Calculated properties

With PBEsol, we obtain for Mg5ZnO6 (R32) (+0.5% biaxial strain in the (0001) plane) a theoretical direct gap E_g,dir of 2.675 eV.
With MS-B86bl, we obtain for InAl2P3 (I-4m2) (+1% biaxial strain in the (001) plane) an atomic volume of 22.7 Å³ per atom.
With r²SCAN+D3(BJ)-ATM, we obtain for Ag2SbAlTe4 (I-4) a theoretical E_gap of 0.89 eV.
With PBEsol, we obtain for CuIn3Sb2Te2 (P-4m2) (uniaxial [100] strain of -1%) (remark: without LO-TO splitting) a highest-frequency Γ mode without LO–TO splitting of 183 1/cm.
With LDA, we obtain for Sc2AsPS8 (P1) an average electron effective mass of 0.71 m_0.
Calculations on Ba2AuCu (R3m) (uniaxial [1-100] strain of +2.4%) with r2SCAN yield an a-axis length of 4.689 Å, a lattice parameter c of 24.80 Å, a crystal density of 5.742 g/cm³, a ⟨d_NN⟩ of 3.011 Å, a shortest Au–neighbor distance in the first coordination shell of 2.673 Å and a longest Au–neighbour distance in the first coordination sphere of 2.710 Å.
Calculations on ordered La2Si1.5Ge0.5O7 (Pm) with r2SCAN yield a directionally averaged hole effective mass (harmonic mean) of 2.082 m_0.
Calculations on ordered YAs0.75Sb0.25 (Cmmm) (with the lattice vectors of Sc4As3Sb) with HSE06 yield a density of states within about 0.2 eV of the Fermi energy of 0.085 states/eV per atom.